Computed values

We ran DFT (PBEsol) on the band of the bend of OH bonded to Hf and Si (mixed with the Si-O stretch of O bonded to Hf and Si; the higher in wavenumber of 2 such; one mode per cell) at the reacting site after the step (O)2HfCl2* + H2O → (O)2HfCl(OH)* + HCl (earlier: HfCl4 binds at O-H and loses Cl as HCl, then the grafted group loses Cl as HCl to another O-H) on a-SiO₂ with 4.1 surface OH sites per nm² (1.5 nm² per periodic cell) (remark: such values missed their lab check in r2SCAN+rVV10; one small patch, and a learned potential made the glass; the product may have lower forms) and found that its harmonic frequency is 963 cm^-1.
We ran r2SCAN+rVV10 on the etch step (*Ge)GeF3 + F(g) → *Ge• + GeF4(g) (F• breaking the last Ge-Ge back bond; once the site has reacted with 2 F2) on Ge(110) with every top Ge atom bearing a single F (1.36 nm² slab cell) (remark: this method missed its lab check on barriers; no saddle was found; other bonds change too; semilocal DFT tends to lower or remove radicals' barriers) and found that its largest cumulative energy rise from any state to a later one on the reaction and desorption pathway is 0.61 eV.
When cubic AlP (space group No. 216) (pure shear stress on the (111) plane in the [112̄] direction) is calculated with DFT (r2SCAN), the relative change in shear-plane spacing at 42% shear strain is -2.6 %, the relative change in shear-plane spacing at 45.5% shear strain is -3.1 % and the relative change in shear-plane spacing at 49% shear strain is -3.8 %.
We ran DFT (r2SCAN) on cobalt incorporated on the boron sublattice (CoB) in cubic BN (total magnetic moment 2 μB for q = 0 and 3 μB for q = -1) and found that its mass-weighted structural difference ΔQ = (Σ mi ΔR_i²)^½ between charge states 0 and -1 is 0.57 amu^½ Å and its largest atom displacement on changing charge state, 0/-1 is 0.06 Å.
When O interstitial defect in a low-density amorphous InGaZnO₄ network (4.75 g cm⁻³) (averaged across sites) is calculated with DD-PBE0 + transition-state theory with r2SCAN prefactors (remark: a learned potential made the glass; not checked against measurements; it may sooner change its charge at most sites; a lower hop is often missed), the decimal logarithm of the lowest-barrier hop rate per second for the O–O dimer bond shifting to another pair of O, charge 0, at 100 °C is -10.3, the decimal logarithm of the lowest-barrier hop rate per second for the O–O dimer bond shifting to another pair of O, charge 0, at 250 °C is -3.6 and the decimal logarithm of the lowest-barrier hop rate per second for the O–O dimer bond shifting to another pair of O, charge 0, at 400 °C is 0.1.
When P bound to the Si vacancy in orthorhombic IrSi (space group No. 62) (P coordination: 6 Ir + 2 Si, incl. E_f of the Si vacancy, μ_P from P2(g), μ_Si from elemental Si) is calculated with PBEsol on rescaled r2SCAN geometries (remark: not checked against measurements), the heat of solution without zero-point correction is -0.79 eV and the dissolution energy with r2SCAN zero-point correction is -0.75 eV.
We ran LAK on r2SCAN geometries on an O atom (bonded to 1 In and 2 Ga; 3.33 Å from the defect) at an O vacancy (charge 0; the missing O was bonded to 1 In and 2 Ga; nearest metals Ga at 1.4 Å, In at 1.7 Å, Ga at 2.6 Å, Ga at 3.5 Å and Ga at 3.5 Å) in amorphous indium gallium oxide with an atomic In:Ga ratio of 1:5 (remark: such values missed their lab check; a learned potential made the glass; includes a lasting rearrangement of the glass) and found that its ¹⁷O quadrupolar coupling constant C_Q is 5.55 MHz.
When Mg on Ga's site next to Mn on Ga's site in wurtzite GaN (space group P63mc) (charge -1, spin 2, about Cs symmetry, nucleus: Ga with 4 N at 1.93 to 1.95 Å, 3.18 Å from the atom with the most spin, mean of 2 alike) is calculated with r2SCAN on HSE06 geometries, the ⁶⁹Ga nuclear quadrupole coupling eQV_zz/h is -3.93 MHz and the Voronoi spin population of the atom is 0.011 electrons.